Simulation summary

derived from G0W0 with the Wannier-Mott model (from r2SCAN) gives FeOCl-type BrNTi a computed mismatch between the optical gap and 2.1 eV of 0.64 eV.